Simulation summary

crystal, space group, case, functional, remark, result
Pd₄Ag₂Au, Immm, -, r2SCAN-L, -, ΔE_f -0.07 eV/atom
Cu2B2S2TeSe, C2, -, r2SCAN+SOC, -, ΔE_f -0.20 eV/atom
Y₂Si₂Se₇, C2/m, -, mBJ, -, electron effective mass m* 0.36 m_0
V₂RhPd, P4/mmm, -, PET-OMat-S (machine-learned potential), -, VRH shear modulus G 93.60 GPa; E_VRH 242.4 GPa; elastic modulus C11 381.0 GPa; elastic modulus C12 68.70 GPa; elastic modulus C13 141.6 GPa; elastic modulus C33 307.9 GPa
Ta₂TiNb₁₂, I4/m, -2.25% axial strain in the [001] direction, PET-MAD-S 1.6 (machine-learned potential), -, V/N 18.1 Å³ per atom
Ir3Rh3Al2, Pmmm, -, HSE06, without LO-TO splitting, top zone-centre optical mode 295 cm^-1
CaHgPH, R3̄m, -, PBEsol, -, ΔE_f -0.51 eV/atom
NbW₇, P4/mmm, P = 16 GPa, HSE06, -, DOS near E_F (about ±0.2 eV) 0.318 states/eV per atom